Calculations on Al₂Br₈InTl (space group No. 2) with DFT-LDA (remark: doubtful: it includes the strain energy of another functional's geometry) yield an alloy formation enthalpy from the C2/m parent compounds TlAlBr₄ and InAlBr₄ of 0.098 meV/atom.